Computed values

Task: estimate the r²SCAN on PBEsol geometries result for Pd randomly substituted for Ti in TiSi2 (Fddd) (11.9 per 100 lattice sites, or 36% of the Ti sites).
Answer: rough share of the projected density of states at the Fermi level (on Ti) 55 %, rough share of the projected density of states at the Fermi level (on Si) 26 % and rough share of the projected density of states at the Fermi level (on Pd) 20 %

Q: What does r²SCAN on PBEsol geometries give for Ge randomly substituted for Al in CuAl2 (I4/mcm) (2.9 per 100 lattice sites, or 4% of the Al sites)?
A: The rough share of the projected density of states at the Fermi level (on Cu) is 53 %, the rough share of the projected density of states at the Fermi level (on Al) is 43 % and the rough share of the projected density of states at the Fermi level (on Ge) is 4 %.